Simulation summary

r²SCAN predicts that LiAg2F4 (lithium silver fluoride) (Fddd) has a μ_0M of 0.12 T and a DOS spin polarization at E_F of -100 %. r2SCAN+U gives Cl6I2K3U (C2/m) a μ_0M of 0.026 T. r²SCAN predicts that FePd4Au3 intermetallic (P4/mmm) has a μ_0M of 0.38 T and a DOS spin polarization at E_F of -14 %. r2SCAN+U predicts that AcNiReO6 (actinium nickel rhenium oxide) (P312) has a μ_0M of 0.19 T.